First-principles data

formula; space group; system; functional; remark; result; experimental value
intermetallic RuNi₃Al₄; P4/mmm; (1 1 0) surface plane, 6.2 Å thick; r2SCAN; -; density of states within about 0.2 eV of the Fermi level 0.427 states/eV per atom; -
Cd₂HgSe₂Te; P3m1; sulfur substitutional on tellurium (S_Te), 1 of 4 replaced; PET-OMat-S (machine-learned potential); -; substitution energy -0.13 eV; -
gallium aluminum nitride (Ga₃AlN₄); Fmm2; tin substitutional on aluminum (Sn_Al), 1 of 4 replaced; HSE06; -; substitution energy 5.50 eV; -
intermetallic Sc₄FeCo₃; I4/mmm; (1 0 0) surface plane, 8.7 Å thick; r2SCAN; -; surface energy 1.55 J/m2; -
intermetallic Zr₁₀In₃Bi₃; P6̄2m; neutral zirconium-on-bismuth antisite defect (Zr_Bi), simulation box of 32 atoms; r2SCAN+SOC; -; density of states within about 0.4 eV of the Fermi level 0.700 states/eV per atom; -
platinum copper germanide (Pt₄Cu₅Ge); P1̄; (1 0 0) surface plane, 8.5 Å thick; PBEsol; -; work function 4.99 eV; -
Sc₆O₃N₂; C2/m; -; r2SCAN; -; formation energy -2.60 eV/atom; -
Th2Pd2In; P4/mbm; (100) surface, 3.9 Å film; PBEsol; -; surface energy 1.61 J/m2; -
zirconium titanium nitride (ZrTiN₂); I4₁/amd; neutral zirconium-on-titanium antisite defect (Zr_Ti), simulation box of 32 atoms; r2SCAN; -; "mean outward shift of the defect site's first shell of neighbours 0.051 Å; largest shift of a host atom 0.059 Å"; -
intermetallic YPtGa₄; P2₁/m; -; HSE06; -; density of states within about 0.4 eV of the Fermi level 0.217 states/eV per atom; -
La₂AsSb; R3̄m; phosphorus substitutional on antimony (P_Sb), 1 of 7 replaced; OFR2; -; density of states within about 0.4 eV of the Fermi level 0.154 states/eV per atom; -
manganese gold nitride (Mn₂AuN); R3̄m; -; PBEsol; -; magnetic moment 1.13 μB/atom; -
MnCoB2; Pmc21; Cr substituting for Mn, 25% Cr; LDA; -; "density of states within about 0.4 eV of the Fermi level 0.969 states/eV per atom; net spin moment of the cell 0.001 μB; largest spin moment on one atom 0.000 μB"; -
tantalum telluride (TaTe₃); P2₁/m; -; rVV10; -; bulk modulus 39 GPa; -
FrLiZnPo₂; I4̄m2; -; HSE06; -; calculated band gap 1.26 eV; -
K2YScTe4; P2/m; Br substituting for Te (next to 3 K, 1 Sc and 2 Y), 1 in 16; HSE06; -; "calculated widest gap near the Fermi level 1.824 eV; calculated gap between filled and empty levels 0.000 eV"; -
yttrium copper germanide (Y₃Cu₄Ge₄); Immm; -; PBEsol; -; formation energy -0.70 eV/atom; -
In2AlAs2Sb; I-4m2; (100) surface, 8.6 Å film; HSE06; -; "mean distance to the nearest neighbour 2.577 Å; distance between the film's outermost nuclei 7.189 Å; shortest distance between two atoms 2.432 Å"; -
calcium aluminum fluoride (Ca₂AlF₈); C2/m; (1 0 0) surface plane, 4.4 Å thick; PBEsol; doubtful: the average over energy may be far from the value at the Fermi level itself, and can even change the other way; density of states within about 0.2 eV of the Fermi level 0.623 states/eV per atom; -
intermetallic LaCuGa; P31m; -; PBEsol; -; density of states within about 0.4 eV of the Fermi level 0.566 states/eV per atom; -
titanium arsenide (Ti₃As); I4̄; vanadium substitutional on titanium (next to 2 As and 10 Ti), 1 of 24 replaced; HSE06; doubtful: it includes the strain energy of another functional's geometry; substitution energy 0.47 eV; -
Si₈Ge₅Sn₃; P1; neutral silicon-site vacancy (V_Si) (site 3 of 8), simulation box of 32 atoms; HSE06; -; density of states within about 0.4 eV of the Fermi level 0.139 states/eV per atom; -
HfSSe; C2/c; nanosheet, 1-layer; r2SCAN+D3(BJ); doubtful; electron effective mass 0.41 m_e; -
PbSnO₃ (lead metastannate); C2/m; (1 1 0) surface plane, 12.7 Å thick; SevenNet-l3i5 (machine-learned potential); -; surface energy 0.49 J/m2; -
U₂AsN₂; P3̄m1; (112̄0) surface plane, 5.7 Å thick; optB86b-vdW+SOC; doubtful: the cells may be in different spin or electronic states, so their differences needn't come from the stated change; "density of states within about 0.2 eV of the Fermi level 1.868 states/eV per atom; largest spin moment on one atom 1.094 μB; largest orbital moment on one atom, in size 1.493 μB"; -
ZnO (zinc oxide); I4/m; -; SevenNet-l3i5 (machine-learned potential); -; formation energy -1.35 eV/atom; ZnO (hexagonal, P63mc): formation enthalpy = -350.5 kJ/mol (298 K)
TiSnTaSe6; P3m1; In substituting for Sn, 1 in 4; optB88-vdW; doubtful: it includes the strain energy of another functional's geometry; substitution energy 0.13 eV; -
L12 NbRh₃; -; platinum substitutional on rhodium (Pt_Rh), doped with 3.7% platinum; PBEsol; -; density of states within about 0.4 eV of the Fermi level 0.591 states/eV per atom; -
intermetallic V₄Al₅; I4/mmm; (0 0 1) surface plane, 3.5 Å thick; LDA; -; density of states within about 0.2 eV of the Fermi level 1.179 states/eV per atom; -
BaRuIrAs2; -; (100) film, about 8 Å thick, with Rh for the outermost Ru; PBEsol; -; "mean distance to the nearest neighbour 2.587 Å; height between the outermost atoms 6.754 Å; distance from a replaced site to the nearest atom of the rest of the film 2.363 Å"; -
yttrium silver selenide (YAgSe₂); P3̄m1; -; r2SCAN+SOC; -; hole mass (harmonic mean over directions) 0.345 m_e; -
intermetallic RuIrCu; P4/nmm; (1 0 1) surface plane, 10.4 Å thick; r2SCAN; -; "mean distance to the nearest neighbour 2.549 Å; distance between the film's outermost nuclei 9.276 Å; shortest distance between two atoms 2.448 Å"; -